Computed values

bond scission in adsorbed Ti(CH3)Cl2 yielding Ti(CH3)Cl* + Cl* on the Si/Ti-terminated (131) plane of the C54 polymorph of TiSi2 (Miller indices for a < b < c) was studied in RPBE//rev-vdW-DF2, where its Ea from the adsorbed reactant equals 0.93 eV.